We ran DFT (r2SCAN) on non-crystalline (Nb2O5)0.67(La2O3)0.33 (remark: a learned potential made the glass) and found that its static dielectric constant is 23.7.